Calculated properties

With r2SCAN+D3(BJ), we obtain for hexagonal GaBNAs (space group P6̄m2) (-0.5% biaxial strain in the (0001) plane) a lattice constant a of 3.259 Å, a lattice constant c of 6.915 Å, a density of 4.423 g/cm³, a mean distance to the nearest neighbour of 1.882 Å, a shortest distance from B to its first shell of neighbours of 1.882 Å and a longest distance from B to its first shell of neighbours of 1.882 Å.
Calculations on trigonal In₆P₄AsSb (space group P3m1) with HISS yield a calculated band gap of 0.5 eV.
Calculations on rhombohedral CdCN₂ (space group R3̄m) with HSE06@PBE yield a calculated smallest direct gap of 3.595 eV.
With r2SCAN+rVV10, we obtain for orthorhombic ordered FrAuSe₀.₇₅S₀.₂₅ (space group Imm2) a formation energy of -0.8 eV/atom.
With DFT (PBEsol), we obtain for Sc2Au2ZnCu (space group I4/mmm) an elastic constant C33 of 220.2 GPa, an elastic constant C44 of 60.13 GPa, a Poisson's ratio (Hill average) of 0.318, a longitudinal speed of sound in a polycrystal of 4.310 km/s, a transverse speed of sound in a polycrystal of 2.226 km/s and an elastic Debye temperature of 290.7 K.
With M06-SX, we obtain for YSc2AlN4 (space group R-3m) (+0.8% biaxial strain in the (10-10) plane) a calculated smallest direct gap of 2.625 eV.
With DFT (r2SCAN), we obtain for A15 Mo₃Al a volume of 15 Å³/atom.
Calculations on rhombohedral CaNiCu₂ (space group R3m) with DFT (PBEsol) yield a volume of 17 Å³/atom.
With PET-MAD-S 1.6 (machine-learned potential), we obtain for tetragonal ordered Nb₀.₅Ta₀.₅WMo₂ (space group P4/mmm) a volume of 16 Å³/atom.
With PET-OMAD-S (machine-learned potential), we obtain for monoclinic ordered Sn₀.₁Si₀.₇Ge₀.₂ (space group Cm) a longitudinal speed of sound in a polycrystal of 6.135 km/s, a transverse speed of sound in a polycrystal of 3.464 km/s and an elastic Debye temperature of 411.3 K.
With r2SCAN+rVV10, we obtain for L12 TiPd₃ (space group Pm3̄m) (+0.75% biaxial strain in the (111) plane) (remark: doubtful: the average over energy may be far from the value at the Fermi level itself, and can even change the other way) a density of states within about 0.2 eV of the Fermi level of 0.496 states/eV per atom.
Calculations on monoclinic ordered In₀.₅Ga₀.₅BiS (space group Cm) with DFT (LDA) yield a bulk modulus of 23 GPa.